First-principles data

| Formula | Space group | System | Functional | Remark | Result |
|---|---|---|---|---|---|
| AlTaO4 | Cmc21 | -1.5% biaxial strain in the (001) plane | DFT-r2SCAN | - | theoretical Eg^dir 4.143 eV |
| L12 Cu3Al | - | - | WC | doubtful: it includes the strain energy of another functional's geometry | total-energy difference E − E_Pmmm -37.40 meV atom⁻¹ |
| Cd3Be3S5Se | P3m1 | [0001] axis strained uniaxially by +1% | GLLB-SC | - | directionally averaged hole effective mass (harmonic mean) 0.654 m0 |
| HfMoN2 | P4/mmm | on the lattice of TiMoN2 | DFT (LDA) | - | D(E) averaged from about 0.2 eV below to about 0.2 eV above EF 0.554 states/eV per atom; mean Fermi speed 5.591 10⁵ m/s |
| HfTiNbWN4 | P2/m | - | DFT-PBE | doubtful: it includes the strain energy of another functional's geometry | formation enthalpy -1.05 eV per atom |
| ScNbO2 | R-3m | - | MACE-MPA-0 (machine-learned potential) | - | bulk modulus 270 GPa |
| ordered Co2Si0.25Ge0.75 | Imm2 | under 8 GPa pressure | DFT (LDA) | - | theoretical energy gap 0.00 eV |
| ZrSiC2 | P3m1 | - | WC | - | theoretical Eg^dir 0.645 eV |